- ReV₂(103) surface (I4/mmm, No. 139): r2SCAN E_vac − EF 4.8 eV
- NbMnCo (Imma), (103) surface: r2SCAN E_vac − EF 4.4 eV
- FeNiSi4 (P4/mmm), (100) surface, no spin: r2SCAN E_vac − EF 5.0 eV
- NbHf₂C₂(101̄) surface (C2/c, No. 15): r2SCAN E_vac − EF 3.6 eV
- AlAu(110) surface (P4/nmm, No. 129): r2SCAN E_vac − EF 4.5 eV
- Pd2IrTe3 (Pnma), (013) surface: r2SCAN E_vac − EF 4.9 eV
- C11b molybdenum digermanide(103) surface: r2SCAN E_vac − EF 4.5 eV
- Mo₃As(100) surface (Pm3̄n, No. 223): r2SCAN E_vac − EF 4.2 eV
- Al₂Ca₅(021) surface (Ibam, No. 72): r2SCAN E_vac − EF 3.0 eV
- Ta₁₅C₁₃(001) surface (Immm, No. 71): PBEsol E_vac − EF 3.4 eV
- NiCu5Ge2 (P4/mmm), (110) surface, no spin: r2SCAN E_vac − EF 4.5 eV
- Al₂HfLi(110) surface (Fm3̄m, No. 225): PBEsol E_vac − EF 4.3 eV
- CuSbAs2 (I-42d), (001) surface: r²SCAN+rVV10 E_vac − EF 4.5 eV
- Sc2Fe2RuAl (Cmcm), (001) surface: r2SCAN E_vac − EF 3.3 eV
- Hf19C16As4 (P-3m1), (0001) surface: r²SCAN+rVV10 E_vac − EF 5.8 eV
- Al₂Ni₃Si₃(102) surface (P4/nmm, No. 129), nonmagnetic calculation: r2SCAN E_vac − EF 4.8 eV
- Al₂Ni₁₀Y₅(150) surface (Imm2, No. 44), nonmagnetic calculation: r2SCAN E_vac − EF 3.6 eV
- RhPt6Ge (Cmcm), (191) surface: r2SCAN E_vac − EF 5.4 eV
- Hf2Be3Bi (R-3m), (0001) surface: r²SCAN+rVV10 E_vac − EF 4.9 eV
- Cu₇Cs(0001) surface (P3̄m1, No. 164): r²SCAN+rVV10 E_vac − EF 2.0 eV
- molybdenum iron boride(211) surface (P4/mbm, No. 127): r2SCAN E_vac − EF 4.5 eV
- Ta₂HfC₂(011) surface (Immm, No. 71): r2SCAN E_vac − EF 3.9 eV
- ordered Hf₁.₅Zr₀.₅N(112) surface (C2/m, No. 12): r2SCAN E_vac − EF 3.9 eV
- PtNi₂Co₃(001) surface (C2/m, No. 12): r2SCAN E_vac − EF 4.8 eV
- Pb₂Zr(101̄0) surface (P6₂22, No. 180): r2SCAN E_vac − EF 3.8 eV
- Cr₅B₄(121) surface (Immm, No. 71): r2SCAN E_vac − EF 5.0 eV
- Nb2GaN (Cmcm), (010) surface: r2SCAN E_vac − EF 4.8 eV
- ZrHf₂YN₄(011̄8) surface (R3̄m, No. 166): r2SCAN E_vac − EF 1.9 eV
- L21 AlVFe₂(110) surface, nonmagnetic calculation: r2SCAN E_vac − EF 4.8 eV
- Co5Ir2 (C2/m), (111) surface: r2SCAN E_vac − EF 4.8 eV
- Ru₂AcGe₂(101) surface (P4/nmm, No. 129): r2SCAN E_vac − EF 3.1 eV
- Re₂MoB(011) surface (Cmcm, No. 63): PBEsol E_vac − EF 5.1 eV